{"compound": "CuAl3O6", "space_group": "R3", "method": "r²SCAN", "formation energy [eV per atom]": -2.60}
{"compound": "MoO(OH)", "space_group": "#62", "method": "r2SCAN+U", "formation energy [eV per atom]": -1.64}
{"compound": "Ni2Pd3", "space_group": "#15", "method": "r²SCAN", "formation energy [eV per atom]": 0.03}
{"compound": "Bi2Si4O11", "space_group": "#1", "method": "r²SCAN", "formation energy [eV per atom]": -2.46}
{"compound": "CuAl5Te8", "space_group": "#5", "method": "r2SCAN+rVV10", "formation energy [eV per atom]": -0.49}
{"compound": "Li3MgNbO5", "space_group": "#2", "method": "r²SCAN", "formation energy [eV per atom]": -2.69}
{"compound": "double perovskite strontium aluminum tantalate", "method": "MS2", "formation energy [eV per atom]": -3.17}
{"compound": "Si9O17", "space_group": "Immm", "method": "r²SCAN", "formation energy [eV per atom]": -2.92}
{"compound": "Zr2SiAs3", "space_group": "#115", "method": "r²SCAN", "formation energy [eV per atom]": -0.90}
{"compound": "Ti9C6Sb2", "space_group": "#12", "method": "r²SCAN", "formation energy [eV per atom]": -0.89}
{"compound": "Hg36O35(O3)", "space_group": "C2", "method": "HSE", "formation energy [eV per atom]": -0.25}
{"compound": "W2Co5Ni", "space_group": "#38", "method": "r²SCAN", "formation energy [eV per atom]": 0.06}